DFT results

CH3OH(a) → CH3(a) + OH(a) on Ir(211) precovered with 1.8 × 10¹⁴ CH2CHCH2/cm² (1.09 nm² cell) was studied in rev-vdW-DF2, where its d(C–O) at the transition state for the bond being cleaved equals 2.11 angstrom, its ν_imag of the transition state (magnitude, slab frozen) equals 517 cm^-1, its net QTAIM charge on the adsorbate in the transition state equals -0.17 e and its ZPVE correction to the forward barrier height equals -0.12 eV.
Within rev-vdW-DF2, CO* → C* + O* on I-precovered Mo(110) (6.2 I atoms/nm²) (1.12 nm² cell) (remark: the barrier may be too high, as the path starts above the reactants' lowest state) is found to have a d(C–O) at the transition state for the bond being cleaved of 1.79 angstrom, a ν_imag of the transition state (magnitude, slab frozen) of 468 cm^-1, a net QTAIM charge on the adsorbate in the transition state of -1.83 e and a ZPVE correction to the forward barrier height of -0.05 eV.